First-principles data

ωB97M-V/SMD//B3LYP-D4 with no outer waters predicts that the aqueous species Pd(HSO4)(H2O)3⁺ (square planar, singlet, ligand bound by 1 sulfuryl O, protonated at sulfuryl O; ligand, in any protonation state: sulfate) has a WBO for the Pd–sulfuryl O bond of the ligand of 0.36, a lowest Pd–O(H2O) WBI of 0.32 and a largest Pd–O(water) Wiberg bond index of 0.34.